Computed values

ωB97M-V//ωB97X-D3(BJ) predicts that H atom loss from gaseous CH2F to form CHF (remark: not checked against measurements) has a bond dissociation energy at 0 K of 3.98 eV.

B2GP-PLYP-D3(BJ)//ωB97X-D3(BJ) predicts that the gas-phase dissociation SnCl3(OPh) → SnCl3 + OPh (remark: not checked against measurements; spin-contaminated) has a bond dissociation energy at 0 K of 2.56 eV.

r²SCAN-D4//ωB97X-D3(BJ) predicts that the gas-phase dissociation CH2FCH=CH2 → CH2FCCH2 + H (parent molecule: 3-fluoropropene) (remark: not checked against measurements) has a bond dissociation energy at 0 K of 4.38 eV.

CCSD(T)//ωB97X-D3(BJ) predicts that the gas-phase dissociation MoCl3Br → MoCl2Br + Cl (remark: not checked against measurements; some of this molecule's thresholds have a large triples correction) has a bond dissociation energy at 0 K of 3.36 eV.

B2GP-PLYP-D3(BJ)//ωB97X-D3(BJ) predicts that the gas-phase dissociation LaCp → La + Cp (remark: not checked against measurements; a ground state's spin is unsure; spin-contaminated; an atom's spin-orbit lowering may be too small) has a bond dissociation energy at 0 K of 4.29 eV.

B2GP-PLYP-D3(BJ)//ωB97X-D3(BJ) predicts that the gas-phase dissociation AuMe2 → AuMe + CH3 (remark: not checked against measurements) has a bond dissociation energy at 0 K of 1.04 eV.

ωB97M-V//ωB97X-D3(BJ) gives the gas-phase dissociation Ir(allyl)2 → Ir(allyl) + allyl (remark: not checked against measurements) a bond dissociation energy at 0 K of 3.68 eV.

PBE0-D3(BJ)//ωB97X-D3(BJ) gives the gas-phase dissociation Ta(O)H(OiPr)2 → TaO(OiPr)2 + H (remark: not checked against measurements) a bond dissociation energy at 0 K of 3.37 eV.

B2GP-PLYP-D3(BJ)//ωB97X-D3(BJ) gives the gas-phase dissociation Al(OEt)2 → Al(OEt) + OEt (remark: not checked against measurements; a structure keeps a stray imaginary mode) a bond dissociation energy at 0 K of 2.75 eV.

r²SCAN-D4//ωB97X-D3(BJ) predicts that H atom loss from gaseous InH2F to form InHF (remark: not checked against measurements) has a bond dissociation energy at 0 K of 2.79 eV.

PBE0-D3(BJ)//ωB97X-D3(BJ) predicts that F atom loss from gaseous CH2FO to form HCHO (parent molecule: fluoromethoxy radical) (remark: not checked against measurements) has a bond dissociation energy at 0 K of 2.05 eV.

B2GP-PLYP-D3(BJ)//ωB97X-D3(BJ) predicts that O atom loss from gaseous FeO2 to form FeO (remark: not checked against measurements; a ground state's spin is unsure) has a bond dissociation energy at 0 K of 4.26 eV.

ωB97M-V//ωB97X-D3(BJ) predicts that the gas-phase dissociation CrS2 → CrS + S (remark: not checked against measurements; spin-contaminated) has a bond dissociation energy at 0 K of 3.06 eV.

PBE0-D3(BJ)//ωB97X-D3(BJ) gives the gas-phase dissociation HfH2 → HfH + H (remark: not checked against measurements) a bond dissociation energy at 0 K of 2.91 eV.

PBE0-D3(BJ)//ωB97X-D3(BJ) predicts that the gas-phase dissociation ZnMe(OEt) → Zn(OEt) + CH3 (remark: not checked against measurements) has a bond dissociation energy at 0 K of 3.12 eV.

PBE0-D3(BJ)//ωB97X-D3(BJ) predicts that the gas-phase dissociation SO2H2 → S(O)H2 + O (remark: not checked against measurements) has a bond dissociation energy at 0 K of 4.35 eV.